Computed values

| crystal | symmetry | theory | remark | result |
|---|---|---|---|---|
| Mn2(BO3)F | Pnma | hybrid DFT (HSE06) | - | theoretical energy gap 4.0 eV |
| SrNb(PO4)2 | C2/m | DFT (r2SCAN) | - | electron effective mass m* 6.20 m_e |
| Ca6Ag3Ge5 | Cm | DFT (r2SCAN) | - | unscreened plasma frequency 2.23 eV; root mean square (RMS) electron velocity on the Fermi surface 3.26 ×10⁵ m/s; ρλ 38.8 ×10⁻¹⁶ Ω m²; smallest intraband plasma frequency 0.72 eV; largest principal value of ωp 3.30 eV; ρλ product along the best axis 18.4 ×10⁻¹⁶ Ω m² |
| Y2Ni | C2/m | DFT (r2SCAN) | - | net magnetization 0.086 T; DOS spin polarization at EF 27 % |
| MgRh2B2 | I4/mmm | DFT (r2SCAN) | metallic, and in good metals electrons carry most of the heat | Wiedemann–Franz electronic thermal conductivity at 300 K 51 W/(m·K); bulk modulus divided by modulus of rigidity 2.21; vl 6.75 km s⁻¹; transverse acoustic velocity 3.59 km s⁻¹; average speed of sound 4.01 km s⁻¹; Debye temperature θD 527 K; glass limit of κ_lat 1.5 W/(m·K) |
| PuBr2 | P-3m1 | r2SCAN+rVV10 | - | product of resistivity and electron mean free path along the least favourable axis 671 ×10⁻¹⁶ Ω m²; spin polarization P of the electric current 100 % |
| Rh2IrGa4 | Cmmm | DFT (r2SCAN) | - | real part of the relative permittivity at 633 nm 4.5; imaginary permittivity ε″ at 633 nm 17 |
| CaHf2Pd9 | P4/mmm | DFT (r2SCAN) | - | EFG Vzz (Ca) 0.28 ×10²¹ V/m²; EFG asymmetry parameter η at the Ca site 0.00; magnitude of e²qQ/h at the Ca site 0.281 MHz; Ca NQR frequency ν_NQR (highest line) 0.060 MHz; EFG Vzz (Hf) -0.70 ×10²¹ V/m²; EFG asymmetry parameter η at the Hf site 0.00 |
| Sn6As2TeSe3 | C2/m | r2SCAN+rVV10 | - | real part of the relative permittivity at 633 nm -6.9; imaginary permittivity ε″ at 633 nm 58 |
| ZrNb4S8 | P6_3/mmc | DFT (r2SCAN) | - | formation energy -1.5 eV per atom |
| Dy2CoSi2 | C2/m | DFT (r2SCAN) | - | unscreened plasma frequency 1.56 eV; root mean square (RMS) electron velocity on the Fermi surface 1.97 ×10⁵ m/s; ρλ 46.0 ×10⁻¹⁶ Ω m²; smallest intraband plasma frequency 1.01 eV; largest principal value of ωp 2.14 eV; ρλ product along the best axis 25.9 ×10⁻¹⁶ Ω m² |
| Mg4Pd7Pt | P-1 | DFT (r2SCAN) | - | nearest-neighbour Mg–Pd distance 2.62 Å; nearest-neighbour Mg–Pt distance 2.74 Å |
| AgTlAt2 | I4/mcm | r2SCAN+rVV10 shifted to the HSE06 gap | - | static index of refraction (electronic only) 2.73; optical dielectric constant 7.48; index of refraction at 589 nm 3.10; double refraction at long wavelengths 0.040; Δn at 589 nm 0.052; direct absorption onset at α = 1 μm⁻¹ 1.98 eV |
| Cs2Cu2HfSe4 | C222 | r2SCAN+rVV10 | - | m*h,b 1.6 m_e; hole effective mass along [100] 4.1 m_e; hole eff. mass (c direction) 8.1 m_e |
| Cs2YP2S7 | C2 | r2SCAN+rVV10 | - | E(VB) − E(VB−1) 0.02 eV |
| Pd6Pt2Cu | C2/m | DFT (r2SCAN) | - | real part of the relative permittivity at 633 nm -19; imaginary permittivity ε″ at 633 nm 17 |
| Ba2CuAu6Bi | C2/m | DFT (r2SCAN) | - | magnitude of e²qQ/h at the Cu site 20.3 MHz; Cu NQR frequency ν_NQR (highest line) 10.2 MHz; EFG Vzz (Bi) 65.9 ×10²¹ V/m²; EFG asymmetry parameter η at the Bi site 0.97; magnitude of e²qQ/h at the Bi site 672 MHz; Bi NQR frequency ν_NQR (highest line) 103 MHz |
| ordered Ba0.75Ca0.25Pd2 | R3m | DFT (r2SCAN) | - | formation energy -0.6 eV per atom |
| La3Mg7Pt4 | C2/m | DFT (r2SCAN) | - | nearest-neighbour Mg–Pt distance 2.68 Å; nearest-neighbour La–Pt distance 3.05 Å |
| KTlAgF6 | C2 | DFT (r2SCAN) | - | formation energy relative to the convex hull 62 meV/atom; cohesive energy 3.22 eV per atom; ρ 4.68 g/cc; SOC-corrected formation energy -1.978 eV per atom |
| Sr3GaAlGe2 | Imm2 | DFT (r2SCAN) | - | EFG Vzz (Ga) -3.50 ×10²¹ V/m²; EFG asymmetry parameter η at the Ga site 0.12; magnitude of e²qQ/h at the Ga site 14.5 MHz; Ga NQR frequency ν_NQR (highest line) 7.25 MHz; EFG Vzz (Al) -1.02 ×10²¹ V/m²; EFG asymmetry parameter η at the Al site 0.62 |
| Sr4PtAsO | I4mm | r2SCAN+rVV10 | - | small-sphere absorption in water over the 400–700 nm range 11 μm²/μm³; small-sphere absorption in water over the 700–1350 nm range 7.0 μm²/μm³ |
| Tl5PuSe4 | C2/m | r2SCAN+rVV10 shifted to the HSE06 gap | - | static index of refraction (electronic only) 3.18; optical dielectric constant 10.1; index of refraction at 589 nm 3.81; double refraction at long wavelengths 0.181; Δn at 589 nm 0.389; direct absorption onset at α = 1 μm⁻¹ 1.08 eV |
| Cu2InAlS4 | I-4 | hybrid DFT (HSE06) | - | theoretical energy gap 2.1 eV |